Computed values

Compound & Case & Functional & Remark & Segregation energy from the tenth atomic layer to the second atomic layer (negative if favourable) [eV] & Segregation energy from the tenth atomic layer to the fourth atomic layer (negative if favourable) [eV] & Segregation energy from the tenth atomic layer to the sixth atomic layer (negative if favourable) [eV] & Segregation energy from the tenth atomic layer to the eighth atomic layer (negative if favourable) [eV] \\
\hline
GaP(001)-(2×2), H-covered & neutral B atom on Ga's site, one H on each dimer, 1.18 nm² cell & HSE06-D3(BJ)//r2SCAN+rVV10 & r2SCAN+rVV10 missed its lab check & -0.13 & -0.50 & -0.01 & -0.14 \\